Q: What does r2SCAN give for Zn2SnO4 (P4122) with W at 3.1×10²¹ cm⁻³ on 12.5% of Zn sites (neutral dopants periodically arranged on sites of symmetry 2 with 6-fold oxygen coordination, undoped lattice constants from r2SCAN, SOC omitted) (remark: not checked against measurements)?
A: The total magnetization per dopant atom is 3 μ_B, the local magnetic moment of W is 2.28 μ_B and the magnetic moment on the atoms neighboring W is 0.16 μ_B.